DFT results

Formula & Space group & Method & Result \\
\hline
trigonal Sb$_{4}$TeSe$_{3}$Br$_{4}$ & No. 156 & HSE06+D3 & isotropic shear modulus μ (Hill approximation) 8.42 GPa; Young's modulus (Voigt–Reuss–Hill average) 21.39 GPa; C$_{11}$ 41.98 GPa; C$_{12}$ 14.34 GPa; C$_{13}$ 6.72 GPa; C$_{33}$ 16.99 GPa \\
orthorhombic W$_{9}$V$_{2}$Nb & No. 71 & PET-MAD-S 1.6 (machine-learned potential) & isotropic shear modulus μ (Hill approximation) 104.3 GPa; Young's modulus (Voigt–Reuss–Hill average) 269.0 GPa; Poisson's ratio (Hill) 0.290; speed of sound (longitudinal, polycrystalline) 4.651 km/s; transverse elastic wave velocity in the polycrystal 2.531 km/s; Debye temperature from elastic constants 335.6 K \\
La4RuZn2 & C2/m & PET-OMAD-S (machine-learned potential) & isotropic shear modulus μ (Hill approximation) 13.53 GPa; Young's modulus (Voigt–Reuss–Hill average) 37.49 GPa; Poisson's ratio (Hill) 0.385; speed of sound (longitudinal, polycrystalline) 3.088 km/s; transverse elastic wave velocity in the polycrystal 1.335 km/s; Debye temperature from elastic constants 154.4 K \\
rhombohedral Zn$_{4}$HgTe$_{5}$ & No. 160 & Stillinger-Weber (force field) & isotropic shear modulus μ (Hill approximation) 18.72 GPa; Young's modulus (Voigt–Reuss–Hill average) 49.88 GPa; C$_{11}$ 78.79 GPa; C$_{12}$ 37.88 GPa; C$_{13}$ 34.42 GPa; C$_{33}$ 76.10 GPa \\